Simulation summary

The (11-20) surface of PdPtTe2 [R3m] (8.0 Å film) was studied in revPBE, where its theoretical E_gap equals 0.00 eV.
A sheet of Ce2TeI2 [R-3m] (1 layer) was studied in LDA (VWN), where its magnetic moment per atom equals 0.45 μB per atom.
Within DFT-PBEsol, a (100) slab of Sn (~12 Å thick) is found to have a work function of 4.04 eV.
AgCu4Al5 [Cm] was studied in PET-OMat-S (machine-learned potential), where its compression modulus equals 102 GPa.
A sheet of Nb4SeSTe6 was studied in DFT-PBEsol (remark: doubtful), where its work function equals 5.13 eV.
rhombohedral graphite (C) [R-3m] was studied in DFT-HSE06 (remark: doubtful: the gap is so narrow that the bands may be crossed or inverted), where its theoretical minimum vertical band gap equals 0.064 eV. When C (diamond) is measured, the smallest direct gap is 7.3 eV (E0' transition).
In₆PSb₅ [P-3m1] was studied in DFT-PBE, where its compression modulus equals 50 GPa.
Within DFT-r2SCAN, ClHLi₂ [R-3m] is found to have a theoretical E_gap of 4.66 eV.
a GaP(110) slab (thickness t = 3.9 Å) was studied in DFT-PBE, where its specific surface energy equals 0.57 J/m^2. Measurements on it find a surface energy of 0.94 J/m² ((110) face, fracture energy, fracture experiments).
Within SCAN, an ordered Sc₀.₇₅In₀.₂₅N(010) slab [P2₁/m] (thickness t = 4.9 Å) (remark: doubtful: it includes the strain energy of another functional's geometry) is found to have a specific surface energy of 2.80 J/m^2.
A Te-for-I substitution (11-fold site) in Fe2P-type BaI₂ (x_Te = 16.7%) was studied in DFT-PBEsol (remark: doubtful), where its maximum local spin moment equals 0.581 μB.
S₃Y₂ [Pbcn] was studied in DFT (LDA) (remark: doubtful: it includes the strain energy of another functional's geometry), where its formation energy from the elements equals -2.20 eV atom⁻¹. Experimentally, S3Y2 (P21/m) has a formation enthalpy of -1180 kJ/mol, or -2.446 eV/atom (298 K).